Computed values

binary-encounter-Bethe (BEB) theory on G0W0 levels//ωB97X-D3(BJ) gives gaseous AlH(SiH3) (name: hydrido(silyl)aluminium) (remark: this method missed its lab check) a maximum total electron-impact ionization cross section of 9.43 Å². r2SCAN+rVV10 gives a free-standing (-111) slab of monoclinic (P21/c) HfO2 with 6 cation layers (clean surfaces, 1 Ca substituting for Hf and 1 O vacancy per 44 Å² cell, dopants in the subsurface (second) cation layer) (remark: not checked against measurements; includes a move of the O vacancy to the surface; the k-mesh can miss a band edge) an electron affinity of the surface near the dopants of 2.07 eV. DD-PBE0 on HSE06 geometries predicts that the As-Ga pair (AsSi–GaSi) in alpha-quartz SiO2 (charge -1, spin 1/2, about C1 symmetry, nucleus: O with 2 Si at 1.60 to 1.61 Å, 4.21 Å from the atom with the most spin) (remark: this charge is never the stable one) has a ¹⁷O isotropic hyperfine coupling constant of -5.95 MHz, an axial component of the ¹⁷O hyperfine tensor, (A∥ − A_iso)/2 of -1.76 MHz, an e²qQ/h for ¹⁷O of -4.97 MHz and a net spin within the atom's Voronoi cell of 0.009 electrons. ωB97M-V/SMD//B3LYP-D4 predicts that the aqueous cleavage of the Hf-O bond of Hf(OH)3-OAl(OH)2(H2O) (a cluster model of doped or mixed HfO2) by water (microsolvated by 3 additional waters, hydrolysis in pure water) (remark: this method missed its lab check; the metal has fewer neighbors than in many solids, so may react far more easily than its film; the metal may hold too few waters; ωB97M-V's barriers on metals are below measured ones; forms with a further bridge, which can be much lower, were left out) has a gas-phase electronic term ΔE‡_gas of the Gibbs energy of activation at 25 °C of 57.7 kJ mol⁻¹, an implicit solvation term in ΔG‡ (25 °C) of -20.8 kJ mol⁻¹, a vibrational zero-point term in the activation Gibbs energy at T = 25 °C of 9.7 kJ mol⁻¹, a ΔH‡_thermal (25 °C, excl. ZPE) of -6.5 kJ mol⁻¹ and an entropic contribution (−TΔS‡) to the Gibbs free energy of activation at 25 °C of 14.9 kJ mol⁻¹.